Calculated properties

[r2SCAN ΔSCF on r2SCAN+rVV10 geometries] bare Al(111) slab, surface Al atom (bonded to 5 Al, and to C of the adsorbate; 0.4 Å above the adsorbate-free surface's top heavy atom) beside reacted Mo(CO)6 (split into C6MoO5 (on Al) and O (on Al)), coverage 0.91 per nm² (remark: its lab check passed, but had no case like this; other products may be lower): Al 2p3/2 binding energy (referenced to the Fermi level, calibrated to one measured line) = 72.55 eV, E_B(Al 2p3/2) − E_B(substrate Al 2p3/2) = -0.10 eV, initial-state contribution to the Al 2p3/2 core-level shift relative to the substrate peak = -0.22 eV, final-state contribution to the Al 2p3/2 core-level shift relative to the substrate peak = 0.12 eV